DFT results

reduced-density amorphous InGaZnO4 (ρ = 5.53 g cm⁻³), In atom (bonded to 5 O; to 6 O without the defect; 2.38 Å from the defect) at an O vacancy (charge +2; the missing O was bonded to 2 In and 1 Zn; nearest metals In at 2.2 Å, In at 2.4 Å, Zn at 2.6 Å, Zn at 3.7 Å and Zn at 3.7 Å) by LAK on r2SCAN geometries (remark: such values missed their lab check, which had only other elements; a learned potential made the glass) -> ¹¹⁵In nuclear quadrupole coupling constant (C_Q) -236 MHz